{"formula": "thermal ALD of Mo on Mo(321) using MoO2Br2 and Al(CH3)3", "case": "doses: 10 Pa for 2 s then 100 Pa for 10 s, with 5 s purges", "xc": "a mean-field microkinetic model on optB88-vdW//rev-vdW-DF2 (worse than guessing on published processes)", "remark": "this model missed its lab check; every site acts as a step edge in the model; saturation is unsure, as dense layers rebuild the surface; no growth of Mo, with solid Al2O3 favoured; that may be false, as this functional puts deposition too far uphill; not yet steady", "net number of Mo atoms deposited per unit area per cycle at 300 °C [atoms/nm²]": 0.00}
{"formula": "B-Ta2O5", "sg": "C2/c", "case": "F on O's site, on the 8f site with 2 Ta neighbours at a mean 1.92 Å, with the pure elements as reservoirs", "xc": "r2SCAN with HSE06 band edges", "remark": "not checked against measurements", "defect formation energy at mid-gap [eV]": -1.52, "equilibrium charge state for a mid-gap Fermi level [e]": 1}